Q: What does HSE12+SOC give for CoNiGeSi3 (R3m)?
A: The computed band-gap energy is 0.00 eV.

Task: estimate the HSE06 result for NaGaCl3Br (Cm) (Cm order with 50% unlike pairs) (remark: doubtful: a label or description may not fit the structure that was computed).
Answer: computed band-gap energy 5.25 eV

Q: What does PBEsol give for InScGe (Cmcm)?
A: The computed band-gap energy is 0.00 eV.

Q: What does HSE06 give for Pt$_{2}$Ni$_{3}$Co$_{5}$ (Amm2) (shear strain of +6.75% between the [010] and [001] directions)?
A: The computed band-gap energy is 0.00 eV.

Task: estimate the TM result for Ga$_{2}$Ir$_{4}$Sr$_{4}$SiGe (I4mm) (+2.4% strain along the [100] axis, no transverse cell relaxation).
Answer: computed band-gap energy 0.00 eV

Task: estimate the RS-DDH result for RaCaScBiO6 (F-43m).
Answer: computed band-gap energy 4.06 eV

Q: What does HSE12s give for Al$_{5}$Cu$_{2}$Ni$_{2}$Rh (P4mm) (+0.5% (001) biaxial strain)?
A: The computed band-gap energy is 0.00 eV.

Q: What does LDA give for Ge$_{7}$C (Pmm2)?
A: The computed band-gap energy is 0.00 eV.

Q: What does GW (G0W0@r2SCAN) give for antiperovskite SnCa$_{3}$O (+1.5% (110) biaxial strain)?
A: The computed band-gap energy is 0.77 eV.

Task: estimate the HSE06 result for Ga$_{2}$CuAg$_{2}$ (I4mm).
Answer: computed band-gap energy 0.00 eV

Task: estimate the MS-B86bl result for In8P3Sb5 (Cm) (Cm order with 29% unlike pairs).
Answer: computed band-gap energy 0.00 eV

Q: What does r²SCAN give for Ga$_{2}$B$_{4}$N$_{5}$P (P3m1)?
A: The computed band-gap energy is 0.00 eV.

Task: estimate the WC result for SnPb$_{5}$Se$_{3}$S$_{3}$ (P4/mmm).
Answer: computed band-gap energy 0.00 eV

Task: estimate the HSE06 result for Ca2MgAg4Al3 (P-4m2).
Answer: computed band-gap energy 0.00 eV

Q: What does HSEsol give for Ga5H9 (I4mm) (at 0.5 GPa)?
A: The computed band-gap energy is 3.11 eV.

Q: What does SCAN0 give for GeSi$_{5}$ (P2/c)?
A: The computed band-gap energy is 1.84 eV.

Task: estimate the HSE12 result for IrGe (F-43m).
Answer: computed band-gap energy 0.00 eV
As measured, IrGe (phase not stated) has a band gap of 0 eV (a metal, no gap).

Task: estimate the DSH result for SrLa2SnO6 (R-3) (on the lattice of CaLa2SnO6).
Answer: computed band-gap energy 6.94 eV

Task: estimate the LDA result for SnAu$_{2}$Sb (P4/mmm) (under uniaxial strain of +1.6% in the [110] direction).
Answer: computed band-gap energy 0.00 eV

Task: estimate the LDA (VWN) result for Pd$_{5}$TiSi (P4/mmm).
Answer: computed band-gap energy 0.00 eV

Task: estimate the PBEsol result for chromium gallium carbide MAX phase (under uniaxial strain of +1% in the [0001] direction).
Answer: computed band-gap energy 0.00 eV
As measured, unstrained Cr2GaC (Cr2AlC type, P63/mmc) has a band gap of 0 eV (a metal, no gap).

Q: What does r2SCAN+D3(BJ) give for Ga8Se5S3 (P3m1) (at 1 GPa)?
A: The computed band-gap energy is 1.48 eV.

Q: What does HSE06 give for 2H delafossite cuprous chromite (-0.75% (0001) biaxial strain)?
A: The computed band-gap energy is 3.09 eV.
When unstrained CuCrO2 (R-3m) is measured, the band gap is 3.2 eV.

Task: estimate the HSE06 result for Zn$_{7}$CdS$_{5}$Se$_{3}$ (P3m1).
Answer: computed band-gap energy 2.42 eV

Task: estimate the r2SCAN+D3(BJ) result for NbMoWReSe8 (Pmm2).
Answer: computed band-gap energy 0.00 eV

Task: estimate the HSE06+D3 result for C$_{8}$H$_{26}$Al$_{2}$N$_{4}$ (P$\bar{1}$).
Answer: computed band-gap energy 4.99 eV

Q: What does MGGAC give for PdNiAg$_{2}$Cs$_{2}$Se$_{4}$ (Pmm2)?
A: The computed band-gap energy is 0.30 eV.

Task: estimate the r2SCAN+rVV10 result for Mo$_{4}$S$_{3}$SeTe$_{4}$ (P3m1).
Answer: computed band-gap energy 0.00 eV

Task: estimate the PBEsol+SOC result for SnNiCo$_{2}$ (P4/mmm) (lattice fixed to that of Co$_{2}$NiGa).
Answer: computed band-gap energy 0.00 eV

Q: What does LDA give for PbCdAu$_{2}$S$_{3}$Te (Cm) (lattice fixed to that of Ag$_{2}$CdPbS$_{3}$Te)?
A: The computed band-gap energy is 0.00 eV.

Task: estimate the HSE06 result for Pt$_{4}$ScLa$_{3}$ (P4/mmm).
Answer: computed band-gap energy 0.00 eV

Task: estimate the PBEsol+SOC result for NiCo$_{3}$Mn$_{4}$ (P4/mmm).
Answer: computed band-gap energy 0.00 eV